Calculated properties

| Crystal | Space group | Method | Volume [Å³ per atom] |
|---|---|---|---|
| HfSiF8 | R-3m | r2SCAN+rVV10 | 11 |
| monoclinic MnAu6Zn | C2/m | DFT-r2SCAN | 17 |
| monoclinic SnCF8 | Pc | DFT-r2SCAN | 15 |
| In2SbTe5 | C2/m | r2SCAN+rVV10 | 37 |